Calculated properties

DFT (PBEsol) predicts that BaCuPbO4 in I4mm, tetragonal (+1.5% biaxial strain in the (100) plane) (remark: doubtful) has a mean biaxial stress (tension positive) of 2.301 GPa.

DFT (PBE) predicts that LaTaO4 in Cmmm, orthorhombic has an E_form of -3.03 eV/atom.

r2SCAN meta-GGA predicts that AgIn in P3m1, trigonal (+2.4% biaxial strain in the (0001) plane, other dimensions held) has an E_strain of 8.599 meV per atom and a mean biaxial stress (tension positive) of 2.611 GPa.

MACE-MPA-0 (machine-learned potential) gives Ni2Si in Fm-3m, cubic an E_form of -0.40 eV/atom. When Ni2Si (anti-PbCl2 type, low-temperature form, Pnma) is measured, the formation enthalpy is -132 kJ/mol, or -0.455 eV/atom (298 K).

DFT-LDA predicts that InAlSb2 in P3m1 (-0.5% biaxial strain in the (0001) plane) has a computed Eg^dir of 0.337 eV.

revPBE predicts that BiFeO3 in R3c (remark: not the ground state) has a magnetic moment of 0.70 μ_B/atom. When BiFeO3 (perovskite) is measured, the saturation moment per atom is 0.01 μB (in a saturating field, 5 K, weak ferromagnetism of canted antiferromagnet, epitaxial film, SQUID magnetometry).

PET-OMat-S (machine-learned potential) predicts that Ni3Cu3Sn2 in Pmm2, orthorhombic (+1.2% biaxial strain in the (001) plane) has a V/N of 13.7 Å³ per atom.

DFT (PBE) gives Zr3InN4 in Pm-3m, cubic a V/N of 12.5 Å³ per atom.